DFT results

compound, case, method, remark, result
Al₂O₃ on SiO₂ (both amorphous), Si atom (bonded to 3 O at 1.62 to 1.63 Å and 1 Si at 2.44 Å; 1.2 Å from the defect's centre; 5.6 Å into the amorphous SiO2 from the interface) at an O vacancy (charge 0; 4.8 Å into the amorphous SiO2 from the interface) in a stack, PBEsol ΔSCF on HSE06 geometries, atoms' shifts narrowly missed their lab check; one small model of the interface; the frozen core made Si's shifts 12% too large in test molecules, "Si 2p BE shift vs. the same atom without the defect -0.51 eV; contribution of initial-state effects to the silicon 2p XPS shift compared with the same atom without the defect -0.04 eV; ΔEB^final(Si 2p), screening term only, vs. the same atom without the defect -0.47 eV"
SiO₂ film on the Si(001) substrate, "Si atom (bonded to 1 F at 1.59 Å, 1 O at 1.64 Å and 2 Si at 2.33 to 2.37 Å; bonded to the added F; 0.8 Å into the Si from the interface) at a regular Si-Si bond with added 2 F (charge 0; 1.1 Å into the amorphous SiO2 from the interface) in a stack", HSE06 ΔSCF, atoms' shifts narrowly missed their lab check; one small model of the interface; atoms move off their sites; the frozen core made Si's shifts 12% too large in test molecules, Si 2p BE shift vs. the same atom without the defect 0.99 eV